LDA (VASP, on a learned potential's structure, mesh ang: 32) gives a Σ3(111) grain boundary in Ir with N in hole 2 an average segregation energy per defect of -1.50 eV.